Formula	Symmetry	Functional	Density of states within about 0.2 eV of the Fermi level [states/eV per atom]
trigonal Ge₂InSbTe₅	P3m1	MS2	0.309